First-principles data

| Compound | Space group | Method | Remark | E_mix (ref. AgSe2O5 and CuSe2O5, both C2/c) [meV atom⁻¹] |
|---|---|---|---|---|
| triclinic CuAgSe4O10 | P-1 | HISS | doubtful: it includes the strain energy of another functional's geometry | -28.76 |